First-principles data

[DFT (r2SCAN)] SrNb4O6 in P4/mmm, interstitial Sc: total magnetic moment of the cell with one extra Sc atom relative to the pristine cell = 0.00 μB